Crystal, Functional, Remark, Result, experimental value
P4/mmm TiAl(110) on Fm-3m BaO(100), r2SCAN+rVV10, this method failed a lab check: work of separation, W_sep 1.57 J/m2, -
amorphous Sc2O3 on GaN, r2SCAN meta-GGA, a learned potential made the glass, mass density of the insulator 3.46 g/cm^3; ε∞ of the gate dielectric 4.00, -
a-ZrO₂ covered by Sb₃Ta, r2SCAN with HSE06 band edges, a learned potential made the glass; doubtful, φBp 3.37 eV, -
Fm-3m Ag(111) on P42/mnm TiO2(100), r2SCAN+rVV10 with HSE06 band edges, this method failed a lab check: a barrier's change between two metals on one substrate, φBn 0.465 eV; φBp 2.91 eV, "Ag on TiO2: Schottky barrier for electrons = 0.9 eV (approximate, after annealing in air at 250 C for 1 h, I-V)"
"Cmc21 WP2(010) on P63/mmc Co(10-11), fit 3", r2SCAN+rVV10, -, W_sep 2.85 J/m2; smallest cross-interface atomic separation 2.14 Å; junction contact potential 0.294 eV, -
CoSi(110) (P2₁3)/AgInS₂(101) (I4̄2d), r2SCAN+rVV10, this method failed a lab check: work of separation, W_sep 1.39 J/m2, -
"Li(110) (Im3̄m)/NbGa₃(112) (I4/mmm), fit 2", r2SCAN+rVV10, -, W_sep 1.76 J/m2; smallest cross-interface atomic separation 2.49 Å; junction contact potential -1.18 eV, -
BiOF(001) (P4/nmm) with a TiPtSn(100) (F4̄3m) overlayer, r2SCAN+rVV10 with HSE06 band edges, -, valence-band edge of TiPtSn above that of BiOF 3.22 eV; conduction-band edge of TiPtSn above that of BiOF 0.226 eV, -